Simulation summary

beta-Ga2O3 (C2/m), Cl substituting for O, charge +1, on the O site with 3 Ga at 1.84 to 1.94 Å, atom: Ga with 3 O at 1.80 to 1.81 Å and 1 Cl at 2.27 Å, 2.3 Å from the defect by r2SCAN ΔSCF (remark: such values missed their lab check, which had only other elements) => core-level Ga 2p binding-energy shift (relative to the same site in the perfect crystal) 0.97 eV, core-level Ga 2p binding-energy shift (relative to the mean over Ga's sites in the perfect crystal) 1.01 eV, initial-state part of the Ga 2p shift (relative to the same site in the perfect crystal) 1.11 eV, final-state (screening) part of the Ga 2p shift (relative to the same site in the perfect crystal) -0.14 eV
hexagonal GaN, antisite Ga on the N sublattice, charge -2, atom: Ga with 4 Ga at 2.18 Å, part of the defect by HSE06 ΔSCF on r2SCAN geometries (remark: such values missed their lab check, which had only other elements) => core-level Ga 2p binding-energy shift (relative to the perfect crystal) -3.59 eV
low-density amorphous InGaZnO4 (5.24 g/cm³), Ga atom (neighbours O at 1.82, 1.88 and 1.89 Å; H at 1.63 Å; nearest metal Zn at 3.16 Å; 1.63 Å from the defect) at an O vacancy holding one H (charge +1; as H on metal; the missing O was bonded to 2 Ga and 1 Zn; nearest metals Ga at 1.7 Å, Zn at 1.8 Å, Ga at 2.8 Å, Zn at 3.4 Å and Ga at 3.7 Å) by HSE06 ΔSCF on r2SCAN geometries (remark: not checked against measurements; a learned potential made the glass; the structure isn't a minimum in HSE06; includes a lasting rearrangement of the glass; without the cell's charged background, about 0.2 eV higher per unit of positive charge) => core-level Ga 2p binding-energy shift (relative to its element's mean in the defect-free film) 0.20 eV
amorphous 1:1:2 indium-gallium-zinc oxide, Ga atom (neighbours O at 1.85, 1.87 and 1.88 Å; H at 1.61 Å; nearest metal Zn at 2.85 Å; 1.61 Å from the defect) at an O vacancy holding one H (charge -1; as H on metal; the missing O was bonded to 1 Ga and 2 Zn; nearest metals Zn at 1.6 Å, Zn at 1.9 Å, Ga at 2.0 Å, Zn at 2.9 Å and Ga at 3.3 Å) by HSE06 ΔSCF on r2SCAN geometries (remark: not checked against measurements; a learned potential made the glass; it may ionize in a larger cell; metals trap two of the electrons, and in HSE06 such forms are almost never as stable as charge +1; without the cell's charged background, about 0.2 eV higher per unit of positive charge) => core-level Ga 2p binding-energy shift (relative to its element's mean in the defect-free film) -0.18 eV
amorphous In-Ga-Zn oxide (In:Ga:Zn = 2:1:2), Ga atom (with a share of the trapped electrons; neighbours O at 1.86, 1.87 and 1.96 Å; nearest metal Zn at 2.47 Å; 4.33 Å from the defect) at an O vacancy holding one H (charge -1; as H on metal; the missing O was bonded to 2 In and 2 Zn; nearest metals Zn at 2.0 Å, In at 2.1 Å, In at 2.3 Å, Zn at 2.4 Å and Ga at 2.7 Å) by LAK ΔSCF on r2SCAN geometries (remark: not checked against measurements; a learned potential made the glass; it may ionize in a larger cell; metals trap two of the electrons, and in HSE06 such forms are almost never as stable as charge +1; without the cell's charged background, about 0.2 eV higher per unit of positive charge) => core-level Ga 2p binding-energy shift (relative to its element's mean in the defect-free film) -0.62 eV
amorphous 2:2:1 indium-gallium-zinc oxide, Ga atom (with a share of the trapped electrons; neighbours O at 1.85, 1.87 and 1.91 Å; nearest metal In at 2.69 Å; 5.87 Å from the defect) at interstitial H (charge -1; as a hydroxyl; nearest metals Zn at 2.5 Å, In at 2.6 Å, In at 2.6 Å, Zn at 2.9 Å and Ga at 3.0 Å) by HSE06 ΔSCF on r2SCAN geometries (remark: not checked against measurements; a learned potential made the glass; metals trap two of the electrons, and in HSE06 such forms are almost never as stable as charge +1; includes a lasting rearrangement of the glass; without the cell's charged background, about 0.2 eV higher per unit of positive charge) => core-level Ga 2p binding-energy shift (relative to its element's mean in the defect-free film) -0.83 eV
non-crystalline Ga-Zn oxide of metal composition Ga:Zn = 2:1, metal with a share of the trapped electrons at an O vacancy (charge 0) by r2SCAN ΔSCF (remark: not checked against measurements; a learned potential made the glass; some sites include a lasting rearrangement of the glass) => core-level Ga 2p binding-energy shift (relative to its element's mean in the defect-free film, mean over 11 sites where that is Ga) -0.61 eV, core-level Ga 2p binding-energy shift (relative to its element's mean in the defect-free film, lowest of 11 sites where that is Ga) -1.35 eV, core-level Ga 2p binding-energy shift (relative to its element's mean in the defect-free film, highest of 11 sites where that is Ga) -0.19 eV, scatter (1σ) of the core-level Ga 2p binding-energy shift (over 11 sites where that is Ga) 0.42 eV, core-level Ga 2p binding-energy shift (relative to its element's mean in the defect-free film, mean over the 8 sites where it's bonded to 3 O) -0.49 eV, core-level Ga 2p binding-energy shift (relative to its element's mean in the defect-free film, mean over the 3 sites where it's bonded to 4 O) -0.94 eV
non-crystalline Ga-Zn oxide of metal composition Ga:Zn = 1:1, Ga atom (with a share of the trapped electrons; neighbours O at 1.82, 1.87 and 1.99 Å; nearest metal Zn at 2.62 Å; 1.5 Å from the defect) at an O vacancy holding one H (charge -1; as H on metal; the missing O was bonded to 1 Ga and 3 Zn; nearest metals Ga at 1.5 Å, Zn at 1.7 Å, Zn at 1.8 Å, Zn at 2.0 Å and Ga at 3.3 Å) by r2SCAN ΔSCF (remark: not checked against measurements; a learned potential made the glass; metals trap two of the electrons, and in HSE06 such forms are almost never as stable as charge +1; without the cell's charged background, about 0.2 eV higher per unit of positive charge) => core-level Ga 2p binding-energy shift (relative to its element's mean in the defect-free film) -0.54 eV
non-crystalline Ga-Zn oxide of metal composition Ga:Zn = 5:1, metal atom (of those within 4 Å) whose 1s level changes most at interstitial H (charge +1) by HSE06 ΔSCF on r2SCAN geometries (remark: not checked against measurements; a learned potential made the glass; without the cell's charged background, about 0.2 eV higher per unit of positive charge; some sites include a lasting rearrangement of the glass) => core-level Ga 2p binding-energy shift (relative to its element's mean in the defect-free film, mean over 4 sites where that is Ga) 0.19 eV, core-level Ga 2p binding-energy shift (relative to its element's mean in the defect-free film, lowest of 4 sites where that is Ga) -0.09 eV, core-level Ga 2p binding-energy shift (relative to its element's mean in the defect-free film, highest of 4 sites where that is Ga) 0.49 eV, core-level Zn 2p binding-energy shift (relative to its element's mean in the defect-free film, mean over 4 sites where that is Zn) 0.24 eV, core-level Zn 2p binding-energy shift (relative to its element's mean in the defect-free film, lowest of 4 sites where that is Zn) -0.56 eV, core-level Zn 2p binding-energy shift (relative to its element's mean in the defect-free film, highest of 4 sites where that is Zn) 1.05 eV
amorphous 5:1:6 indium-gallium-zinc oxide, Ga atom (neighbours O at 1.85, 1.86 and 1.87 Å; H at 1.63 Å; nearest metal In at 3.02 Å; 1.63 Å from the defect) at an O vacancy holding one H (charge +1; as H on metal; the missing O was bonded to 1 In, 1 Ga and 1 Zn; nearest metals Zn at 1.8 Å, Ga at 2.0 Å, In at 2.7 Å, Zn at 3.3 Å and Zn at 3.4 Å) by LAK ΔSCF on r2SCAN geometries (remark: not checked against measurements; a learned potential made the glass; without the cell's charged background, about 0.2 eV higher per unit of positive charge) => core-level Ga 2p binding-energy shift (relative to its element's mean in the defect-free film) 0.13 eV
amorphous 1:1:4 indium-gallium-zinc oxide, Ga atom (neighbours O at 1.88, 1.91, 1.92 and 2.04 Å; H at 1.74 Å; nearest metal Zn at 2.90 Å; 1.74 Å from the defect) at an O vacancy holding one H (charge +1; as H on metal; the missing O was bonded to 1 In, 1 Ga and 2 Zn; nearest metals Ga at 1.9 Å, Zn at 2.0 Å, In at 2.5 Å, Zn at 2.6 Å and Zn at 3.3 Å) by LAK ΔSCF on r2SCAN geometries (remark: not checked against measurements; a learned potential made the glass; without the cell's charged background, about 0.2 eV higher per unit of positive charge) => core-level Ga 2p binding-energy shift (relative to its element's mean in the defect-free film) 0.34 eV
amorphous In-Ga oxide (In:Ga = 1:1), Ga atom (neighbours O at 1.82, 1.83, 1.84 and 1.89 Å; nearest metal Ga at 2.99 Å), defect-free, quenched sample 1 by LAK ΔSCF on r2SCAN geometries (remark: not checked against measurements; a learned potential made the glass) => core-level Ga 2p binding-energy shift (relative to its element's mean in the defect-free film) 0.01 eV